Calculated properties

We ran transition-state theory on r2SCAN+rVV10 on a single Ir adatom at an A step (with a square microfacet), with Cu in every second site of its edge, of Ir(111) (remark: this method missed its lab check on barriers; the added element's arrangement is assumed) and found that its single-path hop rate of a step-attached adatom along the step foot at 25 °C is 1.6e-11 s⁻¹, its single-path hop rate of a step-attached adatom along the step foot at 100 °C is 8e-07 s⁻¹, its single-path hop rate of a step-attached adatom along the step foot at 250 °C is 0.18 s⁻¹ and its single-path hop rate of a step-attached adatom along the step foot at 400 °C is 170 s⁻¹.
When a single Rh adatom at a B-type step on Rh(111) with Si in every other edge site is calculated with transition-state theory on PBEsol (remark: the same calculation in r2SCAN+rVV10 missed its lab check on barriers; the added element's arrangement is assumed), the single-path hop rate of a step-attached adatom along the step foot at 25 °C is 6.4e-06 s⁻¹, the single-path hop rate of a step-attached adatom along the step foot at 100 °C is 0.022 s⁻¹, the single-path hop rate of a step-attached adatom along the step foot at 250 °C is 230 s⁻¹ and the single-path hop rate of a step-attached adatom along the step foot at 400 °C is 40000 s⁻¹.
We ran transition-state theory on r2SCAN+rVV10 on an Cu adatom at a close-packed step on Cu(100) with Ni at alternate step-edge sites (remark: this method missed its lab check on barriers; the added element's arrangement is assumed) and found that its single-path hop rate of a step-attached adatom along the step foot at 25 °C is 750000 s⁻¹, its single-path hop rate of a step-attached adatom along the step foot at 100 °C is 1.7e+07 s⁻¹, its single-path hop rate of a step-attached adatom along the step foot at 250 °C is 5.7e+08 s⁻¹ and its single-path hop rate of a step-attached adatom along the step foot at 400 °C is 4.1e+09 s⁻¹.